{"formula": "La7Sn3C2", "sg": "No. 65", "xc": "r²SCAN", "per-atom electron population of the occupied La(5d) states": 2.0, "per-atom electron population of the occupied La(4f) states": 0.2, "occupied La 4f band center relative to the Fermi level [eV]": -1.39, "per-atom electron population of the occupied Sn(5s) states": 1.4, "occupied Sn 5s band center relative to the Fermi level [eV]": -6.89, "per-atom electron population of the occupied Sn(5p) states": 3.0}